Simulation summary

According to optB86b-vdW on r2SCAN geometries, titanium diffusion via vacancies in Al2Cu (I4/mcm, #140) (replacing aluminum, with an aluminum-site vacancy as its partner) (remark: not checked against measurements; activation energies built on it missed their lab check) has an Em in the (110) plane of 1.31 eV, an upper bound on the migration barrier for three-dimensional diffusion of 2.50 eV and a maximum saddle-point energy of the dopant-moving jumps, with the lowest dopant–vacancy pair as zero of 1.28 eV.

At the RPBE level, adsorbed atomic Si on Ni/Si-terminated Ni3Si(100) (L1_2 structure) (surface atoms displaced to the lowest-energy structure found in the as-cut cell) (remark: the same calculation in r2SCAN missed its lab check on pure metals' adatoms; uses lower magnetic states in which it wasn't relaxed) shows a saddle-point energy for migration relative to the initial site of 0.42 eV and a diffusion activation energy Q = E_f + Em, stoichiometric crystal at 300 °C of 1.66 eV.

At the DFT (r2SCAN) level, copper diffusion via vacancies in MoP (P-6m2, #187) (replacing molybdenum, with a molybdenum-site vacancy as its partner) (remark: not checked against measurements; a structure wasn't relaxed in its final electronic state; a saddle isn't fully relaxed; activation energies built on it missed their lab check) shows an Em in the (001) plane of 3.84 eV, an upper bound on the migration barrier for three-dimensional diffusion of 5.06 eV and a maximum saddle-point energy of the dopant-moving jumps, with the lowest dopant–vacancy pair as zero of 0.26 eV.

At the hybrid DFT (HSE06) level, diffusion of the Al interstitial or interstitialcy along the Σ5 (310)[001] symmetric tilt grain boundary in diamond-cubic Si (charge +1) (remark: not checked against measurements; no finite-size charge correction; not relaxed in its magnetic state) shows an activation energy for migration along [1-30] of 0.95 eV and a migration barrier along the easiest direction, referenced to bulk of -0.72 eV.

At the DFT (PBEsol) level, Ru(i) in RuSi (Pm-3m, #221) (remark: the same calculation in r2SCAN missed its lab check on diffusion in compounds; a lower path may exist) shows an activation barrier for hopping of 0.66 eV and an activation energy for diffusion (formation + migration), stoichiometric crystal at 300 °C of 8.77 eV.

According to DFT (r2SCAN), diffusion of the Mo vacancy along the (103)[010] symmetric tilt grain boundary in C11b MoSi2 (remark: not checked against measurements) has an activation energy for migration along [010] of 4.33 eV, an activation energy for migration along [-301] of 7.32 eV, a migration barrier along the easiest direction, referenced to bulk of -1.58 eV and a migration barrier in the easiest direction minus the bulk's, plus the segregation energy of -2.54 eV.

At the DFT (r2SCAN) level, copper diffusion via vacancies in MoC (P-6m2, #187) (replacing carbon, with a carbon-site vacancy as its partner) (remark: not checked against measurements; activation energies built on it missed their lab check) shows an Em in the (001) plane of 1.99 eV, an upper bound on the migration barrier for three-dimensional diffusion of 4.42 eV and a maximum saddle-point energy of the dopant-moving jumps, with the lowest dopant–vacancy pair as zero of 0.52 eV.

At the DFT (PBEsol) level, diffusion of the Sc vacancy along the coincidence interface of Al3Sc(111) with N-terminated WC-type TaN(0001) (1:4 supercell match, relative rotation 0°, with the strain (-1.6% and -1.6%) applied to TaN) (remark: the same calculation in r2SCAN missed its lab check; an idealized interface) shows an activation energy for migration along [10-1] of 2.52 eV, an activation energy for migration along [-12-1] of 2.52 eV, a migration barrier along the easiest direction, referenced to bulk of -1.00 eV and a migration barrier in the easiest direction minus the bulk's, plus the segregation energy of -1.50 eV.

According to DFT (PBEsol), paired Zr and Al vacancies in Al3Zr4 (P6/mmm, #191) (remark: the same calculation in r2SCAN missed its lab check on diffusion in compounds; a lower path may exist) has a migration barrier along c of 2.08 eV and a Q∥c (formation plus migration), stoichiometric crystal at 300 °C of 6.23 eV.

According to DFT (PBEsol), the Si vacancy on Pd/Si-terminated Fe2P-type Pd2Si(11-21) (top atoms shifted to the lowest form found in the cut's own cell) (remark: the same calculation in r2SCAN missed its lab check on pure metals' adatoms; may depend on the cell's size; may not be converged with the cell's size; the crystal distorts easily, so it may depend on the cell) has a diffusion barrier Em perpendicular to [11-2] of 1.82 eV and a sum of formation and migration energies for diffusion across [11-2], stoichiometric composition at 300 °C of 2.75 eV.

At the DFT (PBEsol) level, vacancy-mediated molybdenum diffusion on the rhodium sublattice in face-centered cubic Rh (path: the lowest for long-range travel) shows an activation barrier for hopping of 2.08 eV.

At the RPBE on r2SCAN geometries level, Cu migration by the vacancy mechanism in RuAl (Pm-3m) (on Al's site, paired with a vacancy of Al) (remark: not checked against measurements; a structure wasn't relaxed in its final electronic state; an upper bound; activation energies built on it missed their lab check) shows a 3D migration barrier of 2.99 eV and a maximum saddle-point energy of the dopant-moving jumps, with the lowest dopant–vacancy pair as zero of 1.02 eV.

At the optB86b-vdW on r2SCAN geometries level, Zr migration by the vacancy mechanism in NiAl (Pm-3m) (on Al's site, paired with a vacancy of Al) (remark: not checked against measurements; an upper bound; activation energies built on it missed their lab check) shows a 3D migration barrier of 1.99 eV and a maximum saddle-point energy of the dopant-moving jumps, with the lowest dopant–vacancy pair as zero of 1.04 eV.

According to DFT (r2SCAN), the Rh-site vacancy at the Si-terminated surface of the MnP-type RhSi(001) slab (unreconstructed, termination with the lowest surface energy) (remark: this method missed its lab check on pure metals' adatoms; a lower path may exist; may depend on the cell's size; this ideal face wouldn't be stable in equilibrium) has an Em (∥ [010]) of 0.84 eV and a diffusion barrier Em perpendicular to [010] of 1.11 eV.

According to RPBE, Ni vacancy in Ni5Al3 (Cmmm) (with the a axis shorter than b) (remark: the same calculation in r2SCAN missed its lab check on diffusion in compounds) has an Em (∥ a) of 1.20 eV, an activation energy for diffusion along a (formation + migration), stoichiometric crystal at 300 °C of 2.14 eV, a migration energy along a, referenced to the lowest-energy metastable state on the migration path of 1.07 eV, a migration energy Em (∥ b) of 1.20 eV, a total diffusion barrier along the b axis including defect formation, at stoichiometry and 300 °C of 2.14 eV and a migration energy along b, referenced to the lowest-energy metastable state on the migration path of 1.07 eV.

According to RPBE, the Hf-site vacancy at the Al/Hf-terminated surface of the CrB-type HfAl(111) slab (unreconstructed, termination with the lowest surface energy) (remark: the same calculation in r2SCAN missed its lab check on pure metals' adatoms; its lowest form is Al vacancy plus Al on Hf's site) has an Em (∥ [10-1]) of 1.63 eV, a ΔEf + ΔEm for diffusive transport along [10-1], stoichiometric crystal at 300 °C of 2.38 eV and a ΔE_mig (∥ [10-1], relative to lowest metastable state on path) of 1.48 eV.